Computed values

HSE06 hybrid DFT run on VIrSe4 (C2/m) finished: calculated E_gap = 0.00 eV
PET-MAD-S 1.6 (machine-learned potential) run on Ag2CuIn2 (#12), +3% (010) biaxial strain finished: mean atomic volume = 19.1 Å³/atom
HSE06 hybrid DFT run on Cd3Y4Fe2 (P2/m), no spin (remark: doubtful: it includes the strain energy of another functional's geometry) finished: relative energy vs. the run started from ferromagnetic order = 1090 meV per Fe atom
DFT-LDA run on PtCuO4 (#109) (remark: doubtful: it includes the strain energy of another functional's geometry) finished: ΔEf = -0.75 eV/atom
CHGNet 0.3.0 (machine-learned potential) run on IrAg7 (Fm-3m) finished: mean atomic volume = 17.4 Å³/atom
r2SCAN meta-GGA run on In5Au2SnSb (#44) finished: density of states N(E) averaged over approximately EF ± 0.2 eV = 0.376 states/eV per atom
r2SCAN meta-GGA run on Al4SnGeTe2 (#82), +2.4% [110] uniaxial strain finished: harmonic average of the effective mass of holes over crystal directions = 0.223 m0, strain energy per atom = 3.782 meV/atom, uniaxial tensile stress (negative in compression) = 1.774 GPa
SCAN run on Zr3SSe3Te2 (P3m1), -2.4% biaxial strain in the (0001) plane finished: density of states N(E) averaged over approximately EF ± 0.2 eV = 0.239 states/eV per atom
r2SCAN meta-GGA run on Sr3Sc2O6 (#139), strained +4.5% in shear between [100] and [001] finished: average nearest-neighbor distance = 2.137 Å, shortest Sc–X distance (X in the first shell) = 1.959 Å, longest center-to-vertex distance in the Sc coordination polyhedron = 2.078 Å
HSE06+D3 run on GaBr2I (#12), lattice parameters set to ScBr2I values finished: calculated E_gap = 2.62 eV
r2SCAN meta-GGA run on Sn4Zn2S3Se3 (C2/m), at 3 GPa finished: mean atomic volume = 22.1 Å³/atom
r2SCAN meta-GGA run on CdZnPbSe4 (#82), lattice parameters set to CdZnSnSe4 values finished: calculated E_gap = 0.55 eV